Simulation summary

When the neutral point defect Va_Sn in Sc-Ir-Ni-Sn compound Sc3Ir2NiSn3 (P31m) (27-atom supercell, referenced to the pure elements) is calculated with BEEF-vdW (remark: doubtful: it includes the strain energy of another functional's geometry), the E_form is 2.37 eV.

We ran HSE06 on the Sc-Ta-Nb compound ScTa5Nb3 (Imm2) and found that its ΔE_f is 0.09 eV/atom.